{"formula": "InAs (F-43m) at 6.25% Ge occupancy of the As site (1.1×10²¹ Ge atoms per cm³)", "case": "periodically repeated neutral impurity, at the pure host's r2SCAN+rVV10 lattice constants, SOC not included", "xc": "r²SCAN", "remark": "not checked against measurements", "penetration of the Fermi level into the valence band of the impurity-free host with as many holes in a uniform negative background [eV]": 0.280}
{"formula": "germanium (space group Fd-3m) substitutionally doped with boron to 8.1×10²⁰ atoms/cm³ (1.85 atomic percent)", "case": "neutral dopants in a periodic supercell, undoped r2SCAN lattice parameters, without SOC, CBM taken at L", "xc": "HSE06 on r2SCAN geometries", "remark": "not checked against measurements", "penetration of the Fermi level into the valence band of the impurity-free host with as many holes in a uniform negative background [eV]": 0.367}